[a mean-field microkinetic model on r²SCAN+rVV10//rev-vdW-DF2 (worse than guessing on published processes)] thermal ALD of Ru on Ru(0001) from Ru(dmbd)(CO)3, then O3, doses: 10 Pa for 2 s then 100 Pa for 10 s, with 5 s purges, dmbd: 2,3-dimethylbutadiene (remark: this model missed its lab check; the model has no sink for the precursor's carbon, so any that stays limits growth; no growth of Ru, with solid RuO2 favoured; that may be false, as this functional puts deposition too far uphill; a gap in growth may be false, as a full layer can jam in the model): net Ru deposition per ALD cycle at 300 °C = 0.00 atoms/nm²